First-principles data

InGaZnO$_4$ in a low-density amorphous state at 5.24 g/cm³, O atom (bonded to 1 In, 1 Ga and 2 Zn at 1.89 to 2.21 Å), quenched structure 1, no defects by HSE06 on r2SCAN geometries (remark: such values missed their lab check; a learned potential made the glass; the sign means little, as η is near 1) -> nuclear quadrupole coupling constant C_Q of ¹⁷O 1.89 MHz
HCl on hydroxyl-covered wurtzite ZnO (10$\bar{1}$0) with μ1-OH, bridging OH and H$_2$O densities of 3.0, 3.0 and 3.0 nm⁻², respectively, coverage 0.75 per nm², reacted: split into Cl (unbound) and H (on O), 1 Cl-H bond opened by r2SCAN+rVV10 (remark: not checked against measurements; other products may be lower) -> adsorption energy with surface reaction, referenced to the gas-phase molecule (exothermic negative) -1.22 eV
TiB$_2$ (P6/mmm), vacancy-mediated migration of Mo, Ti-site substitutional–vacancy pair, vacancy also on the Ti site by RPBE on r2SCAN geometries (remark: the same calculation in r2SCAN missed its lab check; may not be converged with the cell's size) -> E$_a$ for diffusion at constant c$_v$ 6.51 eV
clean GaN(11-20), reaction In(CH3)3(g) → In(CH3)2* + CH3* (dissociative adsorption; In(CH3)2 goes to the N atom and CH3 to the Ga atom) at two bonded surface atoms (bare Ga and bare N), 1.14 nm² cell by transition-state theory on r2SCAN+rVV10 (remark: this method missed its lab check on barriers; a lower path may exist) -> log10(k/s⁻¹) from the adsorbed state at 700 °C 11.5, log10(k/s⁻¹) from the adsorbed state at 900 °C 11.8, log10(k/s⁻¹) from the adsorbed state at 1100 °C 12.1
MgO (Fm$\bar{3}$m), Mg-site Ag, N$_{defect}$ = 1e20 cm^-3, charge state -1, free-carrier scattering omitted by HSE06 (partly with r2SCAN force constants) + T-matrix and Boltzmann transport (remark: the same calculation in r2SCAN missed its lab check on dopants that give free carriers; the defect's scattering is probably a little low) -> phonon thermal conductivity degradation (T = 300 K) 26 %, Δ(1/κ) at 300 K 6.5 m K/kW
a-SiO$_2$ with a surface fluorine concentration of 4.1 at./nm², etch step (*O)SiF3 + ClF3(g) → *OClF2 + SiF4(g) (ClF3 breaking the last Si-O back bond; once the site has reacted with 1 HF), reaction site: Si, initial bonds to F: 1.56, 1.57 and 1.57 Å, to O: 1.61 Å, bond broken: 1.61 Å, cell area: 1.45 nm² by r2SCAN+rVV10 (remark: not checked against measurements; a better way to the gas may need less; one patch of a glass that a learned potential made; one site of one small amorphous model; other bonds change too; the surface is metastable, as it has a lower form) -> E$_{des}$ of the gaseous product 0.41 eV
free-standing (001) slab of polar orthorhombic (Pca21) Hf$_{0.5}$Zr$_{0.5}$O$_2$ with 6 cation layers, polar axis c, Hf and Zr in alternate planes, 1×2 cell, with 2 × (OH⁻ added on the positive face and H⁺ added on the negative face), doped with 1 Si for Hf per 53 Å² cell, dopants in the middle layers by one-shot HSE06 on r2SCAN+rVV10 orbitals and geometries (remark: not checked against measurements; the doped film is only metastable; sensitive to the arrangement of H; the k-mesh can miss a band edge) -> ionization energy at the positive polar face 7.77 eV, IP (P⁻ surface) 5.70 eV, P+ surface electron affinity 3.45 eV, electron affinity (negative polarization face) 1.38 eV, theoretical bandgap (counting any surface states) 4.32 eV
MeOH adsorbed on hydroxylated monoclinic HfO2(-111), with 2.3 terminal OH and 2.3 bridging OH per nm², molecular adsorption, coverage 0.76 nm⁻² by rev-vdW-DF2//r2SCAN+rVV10 (remark: not checked against measurements) -> E$_{slab}$+ads − E$_{slab}$ − E$_{ads}$,free -1.28 eV
β-Si3N4(0001) with 6.0 Si-H and 6.0 NH per nm², recoil ejection of NH from the surface, COM kick to NH along the outward normal, E$_{recoil}$ = 11.21 eV, 2 N-Si bonds to slab, group's N at depth 1.22 Å from topmost atom, A$_{cell}$ = 1.50 nm², T = 0 K, one run by r2SCAN molecular dynamics -> PE gain (t = 80.44 fs) 8.69 eV, PE gain (t = 106.24 fs) 7.86 eV
rutile TiO$_2$ with 2 Ti replaced by Si in a supercell of 8 formula units, single-domain Cm phase at 0 K, one quasirandom cell, lattice parameters fixed at their stress-free values, ideal rutile frame with a ≤ b by DFT (LDA) (remark: the same calculation in r2SCAN+rVV10 missed its lab check; a very soft mode makes the permittivity uncertain along one axis; the cell is polar, so this may be a frozen ferroelectric's response; its symmetry isn't settled; undoped rutile TiO2 comes out much too soft) -> smallest eigenvalue of the static dielectric tensor 53.1, second-largest eigenvalue of the total (electronic + ionic) dielectric tensor 64.1, largest principal component of the total (electronic + ionic) static dielectric tensor 680
amorphous Ga$_2$O$_3$, Ga atom (neighbours O at 1.82, 1.91 and 1.92 Å; nearest metal Ga at 2.84 Å; 2.06 Å from the defect) with the most spin in its sphere at interstitial H (charge 0; as a hydroxyl; nearest metals Ga at 2.1 Å, Ga at 2.4 Å, Ga at 2.6 Å, Ga at 2.9 Å and Ga at 3.4 Å) by LAK on r2SCAN geometries (remark: not checked against measurements; a learned potential made the glass; the isotropic part lacks core polarization; this form is never the stable one in HSE06) -> isotropic average Tr(A)/3 of the ⁶⁹Ga hyperfine tensor 2905 MHz, ⁶⁹Ga hyperfine tensor principal component with the smallest absolute value 2817 MHz, intermediate-magnitude principal component of the gallium-69 hyperfine interaction 2823 MHz, principal ⁶⁹Ga hyperfine coupling constant of largest magnitude 3074 MHz
O vacancy with added H near the amorphous Al$_2$O$_3$/amorphous InGaZn$_4$O$_7$ interface, a-Al$_2$O$_3$ side of interface 2, d = 0.4 Å by hybrid DFT (HSE06) (remark: one site in one model; a nearby site is lower; a lower state of another sort isn't counted; includes a wider rearrangement of the stack; an unsure charge correction; a lower structure may be missing; the passivant doesn't stay bonded at the defect; binding against interstitial H probably comes from the glass's unlike sites, not an attraction; not checked against measurements) -> energy to release H to an interstitial site 4.5 Å into amorphous Al$_2$O$_3$, Fermi level at mid-gap of amorphous InGaZn$_4$O$_7$ 0.70 eV
two-atom system of uncharged Fe and Rb in free space, pair energy minus the sum of the isolated-atom energies, lowest state found by scalar-relativistic Hartree-Fock (remark: not checked against measurements) -> E$_{int}$ at R = 2 Å 5.418 eV, E$_{int}$ at R = 2.2 Å 3.658 eV, E$_{int}$ at R = 2.4 Å 2.455 eV, E$_{int}$ at R = 2.6 Å 1.684 eV
gaseous RuCl2Br2⁻, quartet, anion of: dibromodichlororuthenium by B2GP-PLYP-D3(BJ)//ωB97X-D3(BJ) -> ΔE$_{elec}$(sextet − quartet) 0.10 eV, electronic energy of the doublet relative to the quartet 0.33 eV
vapor-phase conversion of WOCl$_4$ and SiH$_3$ into WOCl$_3$ and SiH$_3$Cl by an abstraction mechanism by ωB97M-V//ωB97X-D3(BJ) (remark: this method missed its lab check on transition metals' reaction enthalpies; strong spin-orbit coupling is left out) -> molar reaction enthalpy Δ$_r$H at T = 298 K -191.6 kJ mol⁻¹, ΔG$_{rxn}$ (100 °C, 1 bar) -202.7 kJ mol⁻¹, ΔG$_{rxn}$ (200 °C, 1 bar) -205.2 kJ mol⁻¹, ΔG$_{rxn}$ (300 °C, 1 bar) -207.5 kJ mol⁻¹, ΔG$_{rxn}$ (400 °C, 1 bar) -209.7 kJ mol⁻¹
tetragonal (P42/nmc) Hf$_{0.5}$Zr$_{0.5}$O$_2$:Sr with Sr at a cation-site fraction of 3.12% and compensating V_O at an O-site fraction of 1.56%, coherent with the (001) plane of the polar phase at -1% biaxial strain, in its own most stable orientation, one SQS supercell (Zr$_{16}$Hf$_{15}$SrO$_{63}$) by DFT (r2SCAN) (remark: not checked against measurements; the tetragonal cell is distorted, and is tetragonal only on average) -> short lattice constant of the pseudocubic cell 5.007 Å, b$_{pc}$ (a$_{pc}$ ≤ b$_{pc}$ ≤ c$_{pc}$) 5.138 Å, largest pseudocubic lattice parameter 5.225 Å
gas-phase reaction ZrCl3(NHMe) → ZrHCl3 + HN=CH2 by ωB97M(2)//PBE0-D3(BJ) (remark: not checked against measurements) -> ΔH(298 K) of reaction 241.1 kJ mol⁻¹
interstitial Mo in amorphous SiOCN containing 11% H, Fermi level at the middle of the band gap by HSE06 on r2SCAN geometries (remark: not checked against measurements; the glass is a bond-switching model; no lower charge was tried) -> energetically favoured charge state 0.00 e
free-standing (111) slab of polar orthorhombic (Pca21) Hf$_{0.5}$Zr$_{0.5}$O$_2$ with 8 cation layers, polar axis c, Hf and Zr in alternate planes, in-plane lattice relaxed, with areas as cut, bare by r2SCAN+rVV10 (remark: not checked against measurements) -> eff. coordination no., cation layer 7 from the positive-polarization side 6.7, eff. coordination no., cation layer 8 from the positive-polarization side 5.7
1,3-dimethylimidazol-2-ylidene adsorbed on bare monoclinic WO3(001), coverage 0.92 per nm², intact by r2SCAN+rVV10 (remark: a self-trapped state could be lower; the gap nearly closes, so it's sensitive to the cell and method) -> adsorption energy contribution from nonlocal vdW correlation -0.50 eV
IrOI$_2$⁺ formation from gas-phase IrO$_2$I$_2$ (e⁻ + IrO$_2$I$_2$ → IrOI$_2$⁺ + O + 2e⁻) by B2GP-PLYP-D3(BJ)//ωB97X-D3(BJ) (remark: not checked against measurements; spin-contaminated; a ground state's spin is unsure) -> thermochemical threshold at 0 K 11.87 eV
SiBr$_4$ on a Si(100)-(2×1) slab whose dimers each hold one OH and one H, with all OH on the same side of the row, molecular adsorption, coverage 0.85 nm⁻² by r2SCAN+rVV10 in VASP (remark: not checked against measurements) -> E$_{slab}$+ads − E$_{slab}$ − E$_{ads}$,free -0.47 eV
amorphous As2Se3, reaction As-Se + H2O → As-OH + H-Se of one molecule with one As-Se bond, at one 2.43 Å bond picked as typical, with the attacked As bonded to 3 Se, and the leaving Se to 2 As at an angle of 98° to the bond by r2SCAN+rVV10 (remark: barely checked against measurements; a learned potential made the glass; probably about 0.2 eV too low, to judge by coupled cluster on molecules) -> energy of the transition state with respect to the separated reactants (free molecule and glass) 1.27 eV, barrier to reaction from the molecule's energetically most favourable state beside the bond 1.57 eV
Si–Si bond-breaking reaction of NH$_4$⁺/F⁻ with Si(SiH$_3$)$_2$(OH)-SiH$_3$, a cluster model for silicon, in water, direct reaction with 1 molar preassociated etchant, no adduct formed, 3 added explicit waters, not the lowest path identified by ωB97M-V/SMD//B3LYP-D4 (remark: this method missed its lab check; rough, as a constrained structure stands in for a saddle) -> free energy of activation ΔG$_{act}$ (25 °C, max. rise from reactants or any prior minimum) 72.2 kJ mol⁻¹
corundum (Al$_2$O$_3$), Al-site Ga next to an interstitial H atom, charge +1, atom: Al with 6 O at 1.78 to 2.17 Å, 2.1 Å from the defect by HSE06 ΔSCF on r2SCAN geometries (remark: such values missed their lab check, which had only other elements) -> Al 2p BE shift vs. pristine crystal 0.68 eV
diffusion of the Rh self-interstitial in bulk CsCl-type RhAl by RPBE (remark: not checked against measurements) -> barrier to migration 0.48 eV
Al$_7$BN$_8$ (Cm), B-site Y, ordered phase of the alloy, optimal growth conditions for incorporation, chemical potentials of -1.6 eV (Y) and -0.43 eV (B) relative to their elemental references by r2SCAN with HSE06 band edges (remark: the host itself is unstable; the chemical potentials are unsure; not converged with the cell's size; not checked against measurements) -> defect formation energy at the valence band maximum (q = 0) -1.03 eV, formation energy with the Fermi level at midgap -1.03 eV
thermal ALD of iridium films on Ir(111) from IrCl3, with O2 as the second reactant, doses: 10 Pa for 2 s then 100 Pa for 10 s, with 5 s purges by a mean-field microkinetic model on rev-vdW-DF2 (worse than guessing on published processes) (remark: this model missed its lab check; by-products leave only because the model's crowding weakens their binding; unlimited, CVD-like growth from an endless supply of gas, with solid IrO2 favoured; growth may be false, as a reactant would probably just condense) -> net Ir growth per cycle at 300 °C 11 atoms/nm²
dissociation step cyclo[C(CH$_2$CH$_3$)(SiH)CHCHCHCH]_ads → CpEt_ads + SiH_ads on the NiSi(111) slab with Ni and Si in its terminating layer by harmonic transition-state theory on RPBE//rev-vdW-DF2 (remark: the surface itself rearranges) -> log10 of the rate constant of the forward reaction in s⁻¹ at 200 °C 7.1, log10 of the rate constant of the forward reaction in s⁻¹ at 300 °C 8.2, log10 of the rate constant of the forward reaction in s⁻¹ at 400 °C 9.0
Si adatom on Si-terminated A15 Mo3Si(111), most stable bulk-truncated termination by DFT-PBEsol (remark: not checked against measurements; this ideal face wouldn't be stable in equilibrium) -> effective formation energy at 300 °C relative to the stoichiometric bulk crystal -0.62 eV
gas-phase dissociative ionization e⁻ + CuCl(SMe2) → CuCl⁺ + Me2S + 2 e⁻ by PBE0-D3(BJ)//ωB97X-D3(BJ) (remark: not checked against measurements) -> thermochemical threshold at 0 K 11.76 eV
gas-phase reaction [Mo(OH)5]2 → 2 Mo(OH)5 by a collision-limit estimate on CCSD(T)//PBE0-D3(BJ) (remark: not checked against measurements; a ground state's spin is unsure) -> log10(k∞,max/s⁻¹) at 200 °C 10.6, log10(k∞,max/s⁻¹) at 300 °C 12.4